Computed values

PBEsol predicts that PbSi3C3Sn (No. 156) (constrained to the GeSi3C3Sn lattice) has a nearest-neighbor distance averaged over all atoms of 1.971 angstrom and a mean Pb-site bond distance (CN = 4) of 2.553 angstrom. PBE+D3(BJ) predicts that antimony(III) selenide (No. 62) ([010] axis strained by +3%, remaining dimensions unchanged) has a nearest-neighbor distance averaged over all atoms of 2.692 angstrom, a shortest center-to-vertex distance in the Sb coordination polyhedron of 2.634 angstrom and a distance from antimony to the furthest atom in its first coordination sphere of 3.156 angstrom. PBE gives a free-standing 2D crystal of Hf4S3Te3Se2 (in-plane strain: +2%, biaxial) a nearest-neighbor distance averaged over all atoms of 2.665 angstrom, a thickness excluding van der Waals radii of 3.843 angstrom, a shortest center-to-vertex distance in the Te coordination polyhedron of 2.891 angstrom and a distance from tellurium to the furthest atom in its first coordination sphere of 2.937 angstrom. PBE+D3(BJ) predicts that vanadium dibromide (No. 164) (constrained to the VI2 lattice) has a nearest-neighbor distance averaged over all atoms of 2.700 angstrom and a mean Br-site bond distance (CN = 3) of 2.700 angstrom.